{"compound": "rutile SnO2", "space_group": "P42/mnm", "system": "Pd on Sn's site, charge +1, spin 1/2, about C2v symmetry, nucleus: Sn with 6 O at 2.06 to 2.07 Å, 3.71 Å from the atom with the most spin, mean of 2 alike", "method": "HSE06", "remark": "the isotropic part lacks core polarization", "principal ¹¹⁹Sn hyperfine coupling constant of smallest magnitude [MHz]": 2.88, "intermediate-magnitude principal component of the tin-119 hyperfine interaction [MHz]": 4.35, "principal ¹¹⁹Sn hyperfine coupling constant of largest magnitude [MHz]": 4.35}